Calculated properties

o-hafnium oxide in Pca21, N on the O site, charge 0, spin 1/2, on the O site with 3 Hf at a mean 2.10 Å, about C1 symmetry, nucleus: Hf with 1 N at 2.10 Å and 6 O at 2.11 to 2.24 Å, 2.1 Å from the atom with the most spin by HSE06 (remark: the electron may be partly the host's own) => atomic spin population (Voronoi partitioning) -0.002 electrons, spin-up minus spin-down s occupation in the atom's PAW sphere -0.001 electrons, p-orbital spin population in the atom's PAW sphere -0.001 electrons, d-orbital spin population in the atom's PAW sphere -0.004 electrons